Calculated properties

Task: estimate the r²SCAN+rVV10 shifted to the HSE06 gap result for AsCa₂PRb₂ in P4mm, tetragonal.
Answer: no(589 nm) 2.63 and refractive index for 589 nm light polarised parallel to the c-axis 2.62

Q: What does DFT-r2SCAN give for LaPd6Pt6 in Immm?
A: The interband part of Im ε(ω) at a photon energy of 0.5 eV is 132, the interband part of Im ε(ω) at a photon energy of 0.75 eV is 79, the interband part of Im ε(ω) at a photon energy of 1 eV is 53, the interband part of Im ε(ω) at a photon energy of 1.25 eV is 37, the interband part of Im ε(ω) at a photon energy of 1.5 eV is 27 and the interband part of Im ε(ω) at a photon energy of 2 eV is 19.

Task: estimate the DFT-r2SCAN result for AsC₂GaTa₄ in P-6m2, hexagonal.
Answer: E_f -0.6 eV/atom

Task: estimate the r²SCAN+U result for LiNa₄Ni₅O₁₀ in C2/m, monoclinic.
Answer: nearest-neighbour Ni–O distance 1.89 Å, nearest-neighbour Li–O distance 2.20 Å and nearest-neighbour Na–O distance 2.27 Å